{"formula": "NaBeAs", "sg": "P63/mmc, no. 194", "case": "at 600 K", "xc": "DFT (r2SCAN)", "lattice thermal conductivity (a) [W/(m K)]": 5.5, "lattice thermal conductivity (b) [W/(m K)]": 5.5, "lattice thermal conductivity (c) [W/(m K)]": 1.3}
{"formula": "Er2SiO4S", "sg": "Cmce, no. 64", "case": "at 300 K", "xc": "DFT (r2SCAN)", "lattice thermal conductivity (a) [W/(m K)]": 3.5, "lattice thermal conductivity (b) [W/(m K)]": 3.0, "lattice thermal conductivity (c) [W/(m K)]": 3.8}
{"formula": "ZnGa2S4", "sg": "P-42m, no. 111", "case": "at 600 K", "xc": "DFT (r2SCAN)", "lattice thermal conductivity [W/(m K)]": 7.1, "isotopically pure lattice thermal conductivity [W/(m K)]": 7.2, "lattice thermal conductivity in 100 nm grains [W/(m K)]": 4.2, "lattice thermal diffusivity [mm²/s]": 3.7, "isochoric heat capacity [MJ/(m³ K)]": 1.94, "heat capacity weighted anharmonic linewidth percent of frequency": 1.7}
{"formula": "CoFeTa4O12", "sg": "Cmmm, no. 65", "case": "at 300 K", "xc": "r2SCAN+U", "lattice thermal conductivity (a) [W/(m K)]": 6.7, "lattice thermal conductivity (b) [W/(m K)]": 6.1, "lattice thermal conductivity (c) [W/(m K)]": 5.5}
{"formula": "ordered BaHf0.5Zr0.5N2", "sg": "P4mm, no. 99", "case": "at 300 K", "xc": "DFT (r2SCAN)", "lattice thermal conductivity [W/(m K)]": 5.2, "isotopically pure lattice thermal conductivity [W/(m K)]": 5.3, "lattice thermal conductivity in 100 nm grains [W/(m K)]": 4.0, "lattice thermal diffusivity [mm²/s]": 2.8, "isochoric heat capacity [MJ/(m³ K)]": 1.89, "heat capacity weighted anharmonic linewidth percent of frequency": 1.8}
{"formula": "Li3BS3", "sg": "Pnma, no. 62", "case": "at 300 K", "xc": "DFT (r2SCAN)", "lattice thermal conductivity (a) [W/(m K)]": 3.3, "lattice thermal conductivity (b) [W/(m K)]": 2.6, "lattice thermal conductivity (c) [W/(m K)]": 3.0}
{"formula": "Bi2Ge3Se6", "sg": "R3m, no. 160", "case": "at 300 K", "xc": "r2SCAN+rVV10", "remark": "metallic, and in good metals electrons carry most of the heat; the lattice part leaves out scattering by electrons, so may be too high", "lattice thermal conductivity (a) [W/(m K)]": 2.2, "lattice thermal conductivity (b) [W/(m K)]": 2.2}
{"formula": "Ag2CdO4", "sg": "I41/amd, no. 141", "case": "at 600 K", "xc": "DFT (r2SCAN)", "lattice thermal conductivity [W/(m K)]": 6.1, "isotopically pure lattice thermal conductivity [W/(m K)]": 6.1, "lattice thermal conductivity in 100 nm grains [W/(m K)]": 5.3, "lattice thermal diffusivity [mm²/s]": 2.2, "isochoric heat capacity [MJ/(m³ K)]": 2.71, "heat capacity weighted anharmonic linewidth percent of frequency": 4.5}
{"formula": "CoPdF6", "sg": "R-3", "case": "at 600 K", "xc": "r2SCAN+U", "lattice thermal conductivity (a) [W/(m K)]": 4.4, "lattice thermal conductivity (b) [W/(m K)]": 4.4, "lattice thermal conductivity (c) [W/(m K)]": 6.3}
{"formula": "CaLaGaO4", "sg": "Pnma, no. 62", "case": "at 300 K", "xc": "DFT (r2SCAN)", "lattice thermal conductivity [W/(m K)]": 6.6, "isotopically pure lattice thermal conductivity [W/(m K)]": 6.7, "lattice thermal conductivity in 100 nm grains [W/(m K)]": 4.0, "lattice thermal diffusivity [mm²/s]": 3.1, "isochoric heat capacity [MJ/(m³ K)]": 2.17, "heat capacity weighted anharmonic linewidth percent of frequency": 1.6}
{"formula": "Na3SmBr6", "sg": "R-3, no. 148", "case": "at 300 K", "xc": "r2SCAN+rVV10", "lattice thermal conductivity (a) [W/(m K)]": 0.51, "lattice thermal conductivity (b) [W/(m K)]": 0.51, "lattice thermal conductivity (c) [W/(m K)]": 0.79}
{"formula": "PtCrSbO6", "sg": "P42nm, no. 102", "case": "at 600 K", "xc": "r2SCAN+U", "lattice thermal conductivity [W/(m K)]": 14, "isotopically pure lattice thermal conductivity [W/(m K)]": 14, "lattice thermal conductivity in 100 nm grains [W/(m K)]": 9.2, "lattice thermal diffusivity [mm²/s]": 4.1, "isochoric heat capacity [MJ/(m³ K)]": 3.46, "heat capacity weighted anharmonic linewidth percent of frequency": 1.3}
{"formula": "BaCaMgAs2", "sg": "Cmc21, no. 36", "case": "at 600 K", "xc": "r2SCAN+rVV10", "lattice thermal conductivity [W/(m K)]": 1.2, "isotopically pure lattice thermal conductivity [W/(m K)]": 1.2, "lattice thermal conductivity in 100 nm grains [W/(m K)]": 0.94, "lattice thermal diffusivity [mm²/s]": 0.79, "isochoric heat capacity [MJ/(m³ K)]": 1.46, "heat capacity weighted anharmonic linewidth percent of frequency": 3.3}
{"formula": "AmAsO4", "sg": "I41/a, no. 88", "case": "at 600 K", "xc": "DFT (r2SCAN)", "lattice thermal conductivity (a) [W/(m K)]": 3.7, "lattice thermal conductivity (b) [W/(m K)]": 3.7, "lattice thermal conductivity (c) [W/(m K)]": 3.0}
{"formula": "SrAlSiH", "sg": "P3m1, no. 156", "case": "at 600 K", "xc": "DFT (r2SCAN)", "lattice thermal conductivity [W/(m K)]": 4.5, "isotopically pure lattice thermal conductivity [W/(m K)]": 4.5, "lattice thermal conductivity in 100 nm grains [W/(m K)]": 3.4, "lattice thermal diffusivity [mm²/s]": 2.3, "isochoric heat capacity [MJ/(m³ K)]": 1.92, "heat capacity weighted anharmonic linewidth percent of frequency": 2.8}
{"formula": "orthorhombic YCrO3", "case": "at 300 K", "xc": "r2SCAN+U", "lattice thermal conductivity [W/(m K)]": 9.6, "isotopically pure lattice thermal conductivity [W/(m K)]": 9.6, "lattice thermal conductivity in 100 nm grains [W/(m K)]": 5.7, "lattice thermal diffusivity [mm²/s]": 3.3, "isochoric heat capacity [MJ/(m³ K)]": 2.87, "heat capacity weighted anharmonic linewidth percent of frequency": 1.4}
{"formula": "Sr2GeO4", "sg": "Fddd", "case": "at 300 K", "xc": "DFT (r2SCAN)", "lattice thermal conductivity (a) [W/(m K)]": 4.6, "lattice thermal conductivity (b) [W/(m K)]": 5.7, "lattice thermal conductivity (c) [W/(m K)]": 4.9}
{"formula": "Gd3AlO6", "sg": "Cmc21, no. 36", "case": "at 600 K", "xc": "DFT (r2SCAN)", "lattice thermal conductivity (a) [W/(m K)]": 2.5, "lattice thermal conductivity (b) [W/(m K)]": 2.0, "lattice thermal conductivity (c) [W/(m K)]": 3.2}
{"formula": "TiSnNbO6", "sg": "P-31c, no. 163", "case": "at 300 K", "xc": "r2SCAN+U", "remark": "metallic, and in good metals electrons carry most of the heat; the lattice part leaves out scattering by electrons, so may be too high", "lattice thermal conductivity [W/(m K)]": 5.2, "isotopically pure lattice thermal conductivity [W/(m K)]": 5.2, "lattice thermal conductivity in 100 nm grains [W/(m K)]": 3.8, "lattice thermal diffusivity [mm²/s]": 1.9, "isochoric heat capacity [MJ/(m³ K)]": 2.79, "heat capacity weighted anharmonic linewidth percent of frequency": 3.6}
{"formula": "InB5O8(OH)2", "sg": "C2, no. 5", "case": "at 600 K", "xc": "DFT (r2SCAN)", "lattice thermal conductivity [W/(m K)]": 7.0, "isotopically pure lattice thermal conductivity [W/(m K)]": 7.0, "lattice thermal conductivity in 100 nm grains [W/(m K)]": 5.3, "lattice thermal diffusivity [mm²/s]": 1.8, "isochoric heat capacity [MJ/(m³ K)]": 3.94, "heat capacity weighted anharmonic linewidth percent of frequency": 3.8}
{"formula": "KPrSiS4", "sg": "P21, no. 4", "case": "at 300 K", "xc": "r2SCAN+rVV10", "lattice thermal conductivity [W/(m K)]": 0.93, "isotopically pure lattice thermal conductivity [W/(m K)]": 0.95, "lattice thermal conductivity in 100 nm grains [W/(m K)]": 0.75, "lattice thermal diffusivity [mm²/s]": 0.64, "isochoric heat capacity [MJ/(m³ K)]": 1.45, "heat capacity weighted anharmonic linewidth percent of frequency": 3.2}
{"formula": "ordered SrHf0.25Zr0.75O3", "sg": "P-1, no. 2", "case": "at 600 K", "xc": "DFT (r2SCAN)", "lattice thermal conductivity [W/(m K)]": 2.2, "isotopically pure lattice thermal conductivity [W/(m K)]": 2.2, "lattice thermal conductivity in 100 nm grains [W/(m K)]": 1.9, "lattice thermal diffusivity [mm²/s]": 0.76, "isochoric heat capacity [MJ/(m³ K)]": 2.83, "heat capacity weighted anharmonic linewidth percent of frequency": 6.9}
{"formula": "AgZn2GaO4", "sg": "I-42m", "case": "at 300 K", "xc": "DFT (r2SCAN)", "lattice thermal conductivity (a) [W/(m K)]": 3.7, "lattice thermal conductivity (b) [W/(m K)]": 3.7, "lattice thermal conductivity (c) [W/(m K)]": 3.8}
{"formula": "Ge2P2S6", "sg": "Pc", "case": "at 300 K", "xc": "r2SCAN+rVV10", "lattice thermal conductivity (a) [W/(m K)]": 1.6, "lattice thermal conductivity (b) [W/(m K)]": 0.84, "lattice thermal conductivity (c) [W/(m K)]": 1.5}